Simulation summary

Ca8As4BrClI2 in P2/m by PBE0-1/3 (remark: doubtful: it includes the strain energy of another functional's geometry) → formation energy referenced to the R-3m phases of Ca4As2BrI and Ca4As2ClI 1.184 meV atom⁻¹